r²SCAN+rVV10 on rev-vdW-DF2 geometries run on adsorbate-free Cu(100) surface, ordered monolayer of the amine C8H19N (R-NH2 → RNH2*, R = octyl), 5.26 molecules/nm², 2 per cell (remark: not checked against measurements) finished: per-molecule reaction energy ΔEr (from the uncoated surface and gaseous reactant, ΔEr < 0 favorable) = -1.33 eV, work function Φ of the uncoated substrate = 4.66 eV